Calculated properties

| formula | symmetry | system | functional | computed HOMO-LUMO gap [eV] |
|---|---|---|---|---|
| InGa2Sb3 | P3m1 | neutral Sb vacancy (next to 3 Ga and 1 In), 24-atom cell | DFT (PBE) | 0.000 |